Formula	Symmetry	Theory	Density of states within about 0.4 eV of the Fermi energy [states/eV per atom]
Al₈CuRhTi₂	P4/mmm	r²SCAN+SOC	0.495